Crystal	Symmetry	Theory	ΔE_f [eV/atom]	observed
sodium pyrosulfate (Na2S2O7)	P-1, no. 2	DFT-r2SCAN	-1.7	formation enthalpy = -1925.1 kJ/mol (298 K)